Formula	Symmetry	Case	Theory	Remark	Result	experiment
Pb₂ZrTiO₆	I4/m, tetragonal	(001) biaxial strain, ε = -0.8%	PBEsol	-	calculated bandgap 2.0 eV	-
CdHgSe₂	P3m1, trigonal	uniaxial strain ∥ [1-100]: +2.4%	optB88-vdW	without LO-TO splitting	highest-frequency Γ mode without LO–TO splitting 172 cm^-1	-
rock-salt RbCl	-	-	GW (G0W0 from LDA)	-	calculated bandgap 7.7 eV	band gap = 8.29 eV
LaTaP₂Cl₂	R-3m, rhombohedral	P = 2 GPa	HSE06+D3(BJ)-ATM	-	calculated E_g (direct) 0.231 eV	-
Pd₂GeSi	P2₁/m, monoclinic	-	PBEsol	-	ρ_calc 8.544 g/cc; mean nearest-neighbour (NN) spacing 2.451 Å; lattice parameter along the a axis 5.640 Å; cell length b 3.500 Å; lattice constant c 6.174 Å; conventional unit-cell parameter β 90.03 °	-
LiHg6Cd	P4/mmm	on the lattice of LiAu6Cd	PBEsol	-	mean nearest-neighbour (NN) spacing 2.819 Å; ⟨d⟩ from the Hg site to its 12 NNs 2.867 Å	-
LaYSc₂O₆	Pm, monoclinic	-	SCAN	doubtful	directionally averaged hole effective mass (harmonic mean) 2.359 m0	-
W₄MoN₅	P-6m2, hexagonal	under uniaxial strain of +3% in the [0001] direction, other dimensions fixed	PBEsol	-	density of states within about 0.2 eV of the Fermi energy 0.583 states/eV per atom; E(ε) − E(0) 19.21 meV atom⁻¹; uniaxial tensile stress (negative in compression) 19.81 GPa	-